{"formula": "isolated slab with 8 metal-atom layers built from bulk ferroelectric Pca21 HfO2 in the (110) orientation", "case": "polar axis: c, surface substitution: O by NH, 1 per face, cell area: 36 Å²", "xc": "r²SCAN+rVV10", "remark": "not checked against measurements", "mean cation Bader charge in cation layer 1 (counted from the surface, mean of both faces) [e]": 2.55, "mean cation Bader charge in cation layer 2 (counted from the surface, mean of both faces) [e]": 2.63, "mean cation Bader charge in cation layer 3 (counted from the surface, mean of both faces) [e]": 2.66, "mean cation Bader charge in cation layer 4 (counted from the surface, mean of both faces) [e]": 2.66}
{"formula": "isolated slab with 3 metal-atom layers built from bulk ferroelectric Pca21 ZrO2 in the (111) orientation", "case": "[001] polar axis, 1×2 in-plane supercell, 1 extra O²⁻ on the positive surface and 1 missing from the negative surface per 92 Å²", "xc": "r²SCAN+rVV10", "remark": "not checked against measurements", "mean cation Bader charge in cation layer 1 (counted from the polarization's positive face) [e]": 2.64, "mean cation Bader charge in cation layer 2 (counted from the polarization's positive face) [e]": 2.67, "mean cation Bader charge in cation layer 3 (counted from the polarization's positive face) [e]": 2.64}
{"formula": "free-standing (-101) slab of monoclinic (P21/c) Hf0.5Zr0.5O2 with 3 cation layers", "case": "interleaved Hf and Zr atomic planes, adsorbate-free", "xc": "r²SCAN+rVV10", "remark": "not checked against measurements; the film left that phase as it relaxed, and what it became depends on the search", "mean cation Bader charge in cation layer 1 (counted from the surface, mean of both faces) [e]": 2.60, "mean cation Bader charge in cation layer 2 (counted from the surface, mean of both faces) [e]": 2.64}